DFT results

When In2GaAs2Sb in Cm is calculated with PBEsol, the elastic Debye temperature is 241.6 K.
When RhSb2Se8 in P-1 is calculated with PET-OMAD-S (machine-learned potential), the elastic Debye temperature is 208.0 K.
When YInAlN3 in Cm is calculated with PBE, the elastic Debye temperature is 434.4 K.
When K2BiNbO6 in Fm-3m is calculated with MACE-MPA-0 (machine-learned potential), the elastic Debye temperature is 531.9 K.
We ran PBEsol on In4PSb2As in Pm (remark: doubtful) and found that its elastic Debye temperature is 222.9 K.
We ran GFN1-xTB (tight binding) on ZrGeSi4N8 in Pm and found that its elastic Debye temperature is 519.7 K.
When Te5Se in C2 is calculated with rVV10, the elastic Debye temperature is 166.1 K.
When ScAlIn2O6 in R3 is calculated with SevenNet-l3i5 (machine-learned potential), the elastic Debye temperature is 524.2 K.
When AlAg3 in Pm-3m is calculated with optB88-vdW, the elastic Debye temperature is 224.9 K.
We ran PET-MAD-S 1.6+D3(BJ) (machine-learned potential) on Mg4S2TeSe in Pm and found that its elastic Debye temperature is 274.9 K.
When Al3AsN2 in Cmc2_1 is calculated with MACE-MPA-0 (machine-learned potential), the elastic Debye temperature is 550.2 K.
When ordered Cd0.5Hg0.5Se in P-4m2 is calculated with Stillinger-Weber (force field), the elastic Debye temperature is 205.3 K.
When Li2Sr6SbAsO12 in R-3 is calculated with MACE-MPA-0 (machine-learned potential), the elastic Debye temperature is 441.0 K.
When ordered Al0.5In0.5Sb in P-4m2 is calculated with PBE+D4, the elastic Debye temperature is 230.3 K.
We ran SevenNet-l3i5 (machine-learned potential) on SrCaMoWO8 in I-4 and found that its elastic Debye temperature is 316.4 K.
We ran PBE on zinc metasilicate in C2/m and found that its elastic Debye temperature is 525.4 K.
We ran PET-OMAD-S (machine-learned potential) on ordered AgBr0.25Cl0.75 in Pm-3m and found that its elastic Debye temperature is 146.6 K.
We ran PET-MAD-S 1.6 (machine-learned potential) on CsRbSr2Cl6 in Amm2 and found that its elastic Debye temperature is 176.4 K.
We ran MACE-MPA-0 (machine-learned potential) on Hf2TiSi3O12 in P2 and found that its elastic Debye temperature is 325.5 K.
When RbPb2AsBr2 in P-6m2 is calculated with r2SCAN+rVV10, the elastic Debye temperature is 155.3 K.
When Sr6AlGaN6 in P-6 is calculated with r2SCAN, the elastic Debye temperature is 371.1 K.
When AlGa2BNP3 in Pm is calculated with PBEsol (remark: doubtful), the elastic Debye temperature is 579.5 K.
We ran PET-OMAD-S (machine-learned potential) on PdAuPb4 in I422 and found that its elastic Debye temperature is 126.2 K.
When ordered Na0.5Li0.5Cl in P4/mmm is calculated with PET-OMat-S (machine-learned potential), the elastic Debye temperature is 345.6 K.
We ran r2SCAN on Li2Zn2AsP in P-4m2 and found that its elastic Debye temperature is 451.6 K.
When In6As2PSb3 in P31m is calculated with PBE (remark: doubtful: the k-mesh, or the interpolation on it, may be too coarse), the elastic Debye temperature is 203.1 K.
When ordered InSb0.5As0.5 in P-4m2 is calculated with PET-OMat-S (machine-learned potential), the elastic Debye temperature is 205.5 K.
When TaNbMo2As8 in Cm is calculated with PET-OMAD-S (machine-learned potential), the elastic Debye temperature is 391.3 K.
We ran r2SCAN on ordered CaSe0.75S0.25 in Pm-3m and found that its elastic Debye temperature is 353.0 K.
When ordered Sn0.25Si0.75 in Fmm2 is calculated with r2SCAN, the elastic Debye temperature is 391.3 K.
We ran r2SCAN on Sc2AlN3 in Immm and found that its elastic Debye temperature is 936.4 K.
When Zn4S3O in P-43m is calculated with PBEsol+D3, the elastic Debye temperature is 355.9 K.